DFT results

At the harmonic transition-state theory on rev-vdW-DF2 level, AlH3I_ads → AlH3_ads + I_ads on aluminum-terminated Al3Ti(110) (remark: this method missed its lab check on barriers) shows a base-10 logarithm of the forward reaction rate constant in s⁻¹ at 200 °C of 9.6, a base-10 logarithm of the forward reaction rate constant in s⁻¹ at 300 °C of 10.1, a base-10 logarithm of the forward reaction rate constant in s⁻¹ at 400 °C of 10.4 and a 300 °C reverse rate constant per site at unit coverages, log10(k/s⁻¹) of 10.1. At the harmonic transition-state theory on optB88-vdW//rev-vdW-DF2 level, Ru(0001): cyclo[C(C)CHCHCHCH]* → cyclo[C(C)CCHCHCH]* + H* (remark: the same calculation in rev-vdW-DF2 missed its lab check on barriers) shows a base-10 logarithm of the forward reaction rate constant in s⁻¹ at 200 °C of 5.1, a base-10 logarithm of the forward reaction rate constant in s⁻¹ at 300 °C of 6.5, a base-10 logarithm of the forward reaction rate constant in s⁻¹ at 400 °C of 7.5 and a 300 °C reverse rate constant per site at unit coverages, log10(k/s⁻¹) of 8.3. At the harmonic transition-state theory on RPBE//rev-vdW-DF2 level, the surface step MoOCl4* + SiCl3* → MoOCl3* + SiCl4* on the silicon-terminated (112) face of tetragonal MoSi2 (remark: the surface itself rearranges; a lower path, on which other bonds change too, may exist; a much lower path may exist; further bonds break past the saddle) shows a log10 of the forward rate constant in s⁻¹ at 200 °C, per site at unit coverages of -10.0, a log10 of the forward rate constant in s⁻¹ at 300 °C, per site at unit coverages of -5.9 and a log10 of the forward rate constant in s⁻¹ at 400 °C, per site at unit coverages of -3.1. At the harmonic transition-state theory on rev-vdW-DF2 level, CH3CCH* dissociation to CH2CCH* + H* at the (111) surface of copper (remark: this method missed its lab check on barriers) shows a base-10 logarithm of the forward reaction rate constant in s⁻¹ at 200 °C of -0.6, a base-10 logarithm of the forward reaction rate constant in s⁻¹ at 300 °C of 1.7, a base-10 logarithm of the forward reaction rate constant in s⁻¹ at 400 °C of 3.4, a 300 °C reverse rate constant per site at unit coverages, log10(k/s⁻¹) of 7.1 and a log10 γ at 300 °C, γ = reaction probability per gas-surface collision of -3.5. According to harmonic transition-state theory on r2SCAN+rVV10//rev-vdW-DF2, the reaction IrO(hfac)* → Ir(hfac)* + O* on Ir(211) (hfac: hexafluoroacetylacetonate) (remark: the same calculation in rev-vdW-DF2 missed its lab check on barriers) has a base-10 logarithm of the forward reaction rate constant in s⁻¹ at 200 °C of 5.1, a base-10 logarithm of the forward reaction rate constant in s⁻¹ at 300 °C of 6.2, a base-10 logarithm of the forward reaction rate constant in s⁻¹ at 400 °C of 7.0 and a 300 °C reverse rate constant per site at unit coverages, log10(k/s⁻¹) of 0.6. At the harmonic transition-state theory on optB88-vdW//rev-vdW-DF2 level, the dissociation of adsorbed CH2NH2 into adsorbed CH2NH and H on the Al/Ir-terminated IrAl(110) surface (remark: the same calculation in rev-vdW-DF2 missed its lab check on barriers) shows a base-10 logarithm of the forward reaction rate constant in s⁻¹ at 200 °C of 4.4, a base-10 logarithm of the forward reaction rate constant in s⁻¹ at 300 °C of 5.9, a base-10 logarithm of the forward reaction rate constant in s⁻¹ at 400 °C of 7.0 and a 300 °C reverse rate constant per site at unit coverages, log10(k/s⁻¹) of 3.2. At the harmonic transition-state theory on optB88-vdW//rev-vdW-DF2 level, the reaction Ti(N(CH3)2)Cl2* → TiCl2* + N(CH3)2* on Si-terminated C54-TiSi2(111) (remark: the same calculation in rev-vdW-DF2 missed its lab check on barriers) shows a base-10 logarithm of the forward reaction rate constant in s⁻¹ at 200 °C of 8.2, a base-10 logarithm of the forward reaction rate constant in s⁻¹ at 300 °C of 8.9, a base-10 logarithm of the forward reaction rate constant in s⁻¹ at 400 °C of 9.4 and a 300 °C reverse rate constant per site at unit coverages, log10(k/s⁻¹) of 10.6. According to harmonic transition-state theory on RPBE//rev-vdW-DF2, the reaction MoCp2Cl2* + Si* → MoCp2Cl* + SiCl* on Mo(110) (remark: the barrier may be too low, as DFT didn't follow the whole path; the barrier may be far too high, as the path may not begin at the reactant's lowest pose) has a log10 of the forward rate constant in s⁻¹ at 200 °C, per site at unit coverages of 4.9, a log10 of the forward rate constant in s⁻¹ at 300 °C, per site at unit coverages of 6.3, a log10 of the forward rate constant in s⁻¹ at 400 °C, per site at unit coverages of 7.4 and a 300 °C reverse rate constant per site at unit coverages, log10(k/s⁻¹) of -11.9. According to harmonic transition-state theory on rev-vdW-DF2, the reaction Rh(C2H4)2(Cp)* → Rh(C2H4)(Cp)* + C2H4* on Rh(111) precovered with 5.7 NH per nm² (simulation cell of 1.57 nm² in the surface plane) (remark: this method missed its lab check on clean surfaces' barriers; may be too fast, as any rise to the separated fragments isn't counted) has a base-10 logarithm of the forward reaction rate constant in s⁻¹ at 200 °C of -1.9, a base-10 logarithm of the forward reaction rate constant in s⁻¹ at 300 °C of 1.0, a base-10 logarithm of the forward reaction rate constant in s⁻¹ at 400 °C of 3.1 and a log10 of the reactive sticking probability at 300 °C, assuming no blocking by the layer of -9.5. According to harmonic transition-state theory on optB88-vdW//rev-vdW-DF2, the reaction CO2* → CO* + O* on Al-terminated Al3Ta(110) (remark: the same calculation in rev-vdW-DF2 missed its lab check on barriers; the saddle has no imaginary mode on a rigid slab) has a base-10 logarithm of the forward reaction rate constant in s⁻¹ at 200 °C of 11.4, a base-10 logarithm of the forward reaction rate constant in s⁻¹ at 300 °C of 11.7, a base-10 logarithm of the forward reaction rate constant in s⁻¹ at 400 °C of 11.8 and a log10 γ at 300 °C, γ = reaction probability per gas-surface collision of 0.0. According to harmonic transition-state theory on r2SCAN+rVV10//rev-vdW-DF2, the decomposition of adsorbed SiI2OCH(CH2N(CH3)2)(CH3) to adsorbed dmap and SiI2 on Ni-terminated δ-phase Ni2Si(100) (lattice parameters b < a < c) (dmap: 1-dimethylamino-2-propoxide) (remark: the same calculation in rev-vdW-DF2 missed its lab check on barriers; a lower path, on which other bonds change too, may exist) has a base-10 logarithm of the forward reaction rate constant in s⁻¹ at 200 °C of -2.7, a base-10 logarithm of the forward reaction rate constant in s⁻¹ at 300 °C of 0.0 and a base-10 logarithm of the forward reaction rate constant in s⁻¹ at 400 °C of 1.9. According to harmonic transition-state theory on rev-vdW-DF2, the reaction CpH* → (Cp)* + H* on Hf/N-terminated HfN(100) (remark: this method missed its lab check on barriers; the program warned about an electronic state) has a base-10 logarithm of the forward reaction rate constant in s⁻¹ at 200 °C of 6.3, a base-10 logarithm of the forward reaction rate constant in s⁻¹ at 300 °C of 7.6, a base-10 logarithm of the forward reaction rate constant in s⁻¹ at 400 °C of 8.6, a 300 °C reverse rate constant per site at unit coverages, log10(k/s⁻¹) of -0.2 and a log10 γ at 300 °C, γ = reaction probability per gas-surface collision of 0.0. At the harmonic transition-state theory on rev-vdW-DF2 level, the surface reaction SiH3CH2CHCH2_ads → CH2CHCH2_ads + SiH3_ads at the Ni/Si-terminated (111) surface of NiSi (remark: this method missed its lab check on barriers; a much lower path may exist) shows a base-10 logarithm of the forward reaction rate constant in s⁻¹ at 200 °C of -2.6, a base-10 logarithm of the forward reaction rate constant in s⁻¹ at 300 °C of 0.3, a base-10 logarithm of the forward reaction rate constant in s⁻¹ at 400 °C of 2.3, a 300 °C reverse rate constant per site at unit coverages, log10(k/s⁻¹) of -8.7 and a log10 γ at 300 °C, γ = reaction probability per gas-surface collision of -3.6. At the harmonic transition-state theory on r2SCAN+rVV10//rev-vdW-DF2 level, Al(N(CH3)2)2Cl* → Al(N(CH3)2)2* + Cl* on the Al/Ni-terminated NiAl(110) surface (remark: the same calculation in rev-vdW-DF2 missed its lab check on barriers; the saddle has no imaginary mode on a rigid slab) shows a base-10 logarithm of the forward reaction rate constant in s⁻¹ at 200 °C of 5.4, a base-10 logarithm of the forward reaction rate constant in s⁻¹ at 300 °C of 7.0, a base-10 logarithm of the forward reaction rate constant in s⁻¹ at 400 °C of 8.1, a 300 °C reverse rate constant per site at unit coverages, log10(k/s⁻¹) of 11.6 and a log10 γ at 300 °C, γ = reaction probability per gas-surface collision of 0.0. At the harmonic transition-state theory on RPBE//rev-vdW-DF2 level, the reaction Ti(CH3)CpCl2* → TiCpCl2* + CH3* on Al-terminated γ-TiAl(110) (remark: the barrier may be far too high, as the path may not begin at the reactant's lowest pose; DFT didn't follow the whole path) shows a base-10 logarithm of the forward reaction rate constant in s⁻¹ at 200 °C of 8.1, a base-10 logarithm of the forward reaction rate constant in s⁻¹ at 300 °C of 8.9 and a base-10 logarithm of the forward reaction rate constant in s⁻¹ at 400 °C of 9.5. According to harmonic transition-state theory on optB88-vdW//rev-vdW-DF2, the surface reaction Al(C2H5)Cl_ads → AlCl_ads + C2H5_ads at the Al/Sc-terminated (111) surface of Al3Sc (remark: the same calculation in rev-vdW-DF2 missed its lab check on barriers) has a base-10 logarithm of the forward reaction rate constant in s⁻¹ at 200 °C of 0.1, a base-10 logarithm of the forward reaction rate constant in s⁻¹ at 300 °C of 2.2, a base-10 logarithm of the forward reaction rate constant in s⁻¹ at 400 °C of 3.6 and a 300 °C reverse rate constant per site at unit coverages, log10(k/s⁻¹) of 6.1. According to harmonic transition-state theory on r2SCAN+rVV10//rev-vdW-DF2, Mo(NH)(PF3)* → MoN(PF3)* + H* on the Mo/N-terminated β-Mo2N(001) surface (remark: the same calculation in rev-vdW-DF2 missed its lab check on barriers; the barrier may be far too high, as the path may not begin at the reactant's lowest pose) has a base-10 logarithm of the forward reaction rate constant in s⁻¹ at 200 °C of -2.3, a base-10 logarithm of the forward reaction rate constant in s⁻¹ at 300 °C of 0.5, a base-10 logarithm of the forward reaction rate constant in s⁻¹ at 400 °C of 2.5 and a 300 °C reverse rate constant per site at unit coverages, log10(k/s⁻¹) of 2.3.